Computed values

Task: estimate the r2SCAN meta-GGA result for tetragonal SrIrPdSi2 in I-4m2, tetragonal.
Answer: ε_1 at 633 nm -5.1 and ε″(633 nm) 12

Task: estimate the r²SCAN+U result for tetragonal SrLaMnO4 in I4mm, tetragonal.
Answer: K_0 147 GPa

Task: estimate the r2SCAN meta-GGA result for cubic La3YO6 in Ia-3, cubic.
Answer: number of 2p electrons per oxygen atom in filled states 4.8 and centroid of the occupied O 2p PDOS (E_VBM = 0) -1.31 eV

Task: estimate the r²SCAN+rVV10 result for HgTcO4Cl in C2/m.
Answer: hole eff. mass (9° from c) 1.4 m_e and hole effective mass m_h* at 9° from the (100) normal 6.9 m_e

Q: What does r²SCAN+U give for Cs3UCl6 in P21/c?
A: The site-projected magnetic moment of U is 2.72 μB.

Q: What does r2SCAN meta-GGA give for tetragonal SrCu6Si2 in P4/mmm, tetragonal?
A: The average QTAIM atomic volume of Sr is 17.0 Å³, the average QTAIM atomic volume of Cu is 13.1 Å³ and the average QTAIM atomic volume of Si is 18.4 Å³.

Q: What does r2SCAN meta-GGA give for MgNiPdIn in F-43m?
A: The modulus of elasticity in shear is 35.6 GPa, the tensile modulus is 97.4 GPa, the Poisson's ratio σ is 0.37, the crystal density is 8.12 g/cm^3, the B is 122 GPa and the universal anisotropy is 5.5.

Task: estimate the r2SCAN meta-GGA result for rhombohedral Mg3Pd3Al in R-3m, rhombohedral.
Answer: modulus of elasticity in shear 30.8 GPa, tensile modulus 83.6 GPa, Poisson's ratio σ 0.36, crystal density 5.81 g/cm^3, B 97.1 GPa and universal anisotropy 1.8